Calculated properties

## Si(100)-(2×1):H with one H on each dimer atom, etch step Br2(g) → Br (on its neighbour Si) + Br (on the site's own Si), with the surface's Si-Si parted (the first reaction of Br2 near the Si-Si back bond of (*Si)2(*SiH)SiH), surface area of 1.18 nm² per cell
r2SCAN+rVV10 results
ZPE correction to the activation energy from the adsorbed state: 0.01 eV
ZPE correction to the transition-state energy (vs. separated reactants): 0.00 eV
ZPE contribution to the adsorption energy of the unreacted adsorbed state: 0 eV
ZPVE correction to ΔE_rxn (product relative to separated reactants): 0.04 eV

## 2×1-reconstructed Si0.5Ge0.5(100) surface, one H per dimer atom, etch step Cl2(g) → Cl (on a further Si) + Cl (on a further Si), with the surface's Ge-Si and Ge-Si parted (the first reaction of Cl2 near the Ge-Ge back bond of (*Ge)2(*SiH)GeH), surface area of 1.22 nm² per cell
r2SCAN+rVV10 results
remark: one random arrangement of the alloy
ZPE correction to the activation energy from the adsorbed state: 0.00 eV
ZPE correction to the transition-state energy (vs. separated reactants): 0.00 eV
ZPE contribution to the adsorption energy of the unreacted adsorbed state: 0 eV

## 4H-SiC(0001) slab whose top-layer Si atoms are each capped with a single H, etch step (*C)3SiH + CH3(g) → (*C)3Si• + CH4(g) (CH3• taking H), simulation cell of 0.98 nm²
r2SCAN+rVV10 results
remark: on the hexagonally stacked one of this polytype's two terraces
zero-point energy correction to the barrier relative to the adsorbed reactant: -0.03 eV
zero-point energy correction to the TS energy with respect to the isolated reactants: -0.01 eV
ZPE(adsorbed reactant state) − ZPE(separated reactants): 0.02 eV
zero-point correction ΔE_ZPE to the energy of reaction from isolated reactants to isolated products: 0.16 eV

## LaF3(0001) surface, ligand transfer F* + Sn(acac)2 → acac* + SnF(acac), which hands acac to a top La atom (originally bonded to 9 F), surface area of 1.33 nm² per cell
r2SCAN+rVV10 results
remark: the saddle covers only a later part of the step
ZPE correction to the activation energy from the adsorbed state: 0.00 eV
ZPE correction to the transition-state energy (vs. separated reactants): -0.01 eV